DFT results

## ordered W₀.₅Mo₀.₅ (1 0 0) (Cmmm, no. 65), 9.4 Å thick film
revPBE results
D(E) averaged from about 0.2 eV below to about 0.2 eV above E_F: 0.988 states/eV per atom

## CoOPtSe (R3m, no. 160)
CHGNet 0.3.0 (machine-learned potential) results
C44: 7.41 GPa
Poisson's ratio (Voigt–Reuss–Hill average): 0.432
polycrystalline longitudinal elastic wave velocity v_l: 3.480 km s⁻¹
polycrystalline shear wave velocity: 1.204 km s⁻¹
θ_D^el: 166.1 K

## AlAs₆Ga₅ (Cm, no. 8)
PBE results
lowest zone-center optical phonon frequency (negative if imaginary): 60.12 cm^-1

## TaSe4 (P4/mcc)
LDA (VWN) results
D(E) averaged from about 0.4 eV below to about 0.4 eV above E_F: 0.276 states/eV per atom

## ordered HgSe₀.₅Te₀.₅ (11-20) (P3m1, no. 156), 4.5 Å thick film
HSE06 results
electron affinity (EA): 3.5 eV

## ordered Hf₀.₇₅Zr₀.₂₅O₂ (Pmm2, no. 25), neutral interstitial Li atom (Liᵢ), 24 atoms per supercell, pure elements as reference
r²SCAN results
remark: doubtful: it includes the strain energy of another functional's geometry
energy of formation: 2.2 eV

## CaF₄Pb (R-3m, no. 166), Sb incorporated on the Pb sublattice (SbPb), -1% equibiaxial strain in (0001) ∥ cubic {111}, replacing 1 in every 4
PBEsol results
a-axis length: 3.971 angstrom
lattice parameter c: 19.90 angstrom
average nearest-neighbor distance at the 8-coordinate dopant site: 2.499 angstrom
relative change in volume per atom: 0.259 %

## Be₂CaGe₂ (P4/nmm, no. 129), neutral Ca-site vacancy (VCa), 30 atoms per supercell, pure elements as reference
PBE results
energy of formation: 2.8 eV

## Ag (1 1 1), 14.0 Å thick film
PBE+D3 results
work function Φ: 4.5 eV
experiment: work function 4.5 eV (single crystal, (111) face, 298 K, UPS secondary electron cutoff)

## Ag2In3, (0001) film, about 12 Å thick
LDA results
work function Φ: 4.3 eV

## AgZr₂, (001) thin film, ~12 Å thick, outermost Zr replaced by Ti
r²SCAN results
net magnetization: 0.7 μ_B/atom

## ordered MoSe₀.₇₅Te₁.₂₅ (Pm, no. 6)
rVV10 results
a-axis length: 6.264 angstrom
cell parameter along the b axis: 3.468 angstrom
lattice parameter c: 13.69 angstrom

## OSSn (P2₁3, no. 198), F incorporated on the O sublattice (FO), 1 of 16 replaced
PBE results
energy of substitution: -1.2 eV

## AsGaP₂Sb₂ (Cm, no. 8), freestanding sheet, 2-layer
r2SCAN+rVV10 results
remark: doubtful
work function Φ: 4.1 eV

## AgCu₃O₂ (Cmce, no. 64)
MACE-MPA-0 (machine-learned potential) results
remark: without LO-TO splitting
maximum zone-center phonon frequency (no LO-TO splitting): 592 cm^-1

## Co₂Cu (0 0 1) (C2/m, no. 12), 11.3 Å thick film
PBE results
work function Φ: 4.5 eV